First-principles data

Calculations on Li4Sr3SnGeN6 [Cm] with MACE-MPA-0 (machine-learned potential) yield a formation energy of -0.54 eV per atom.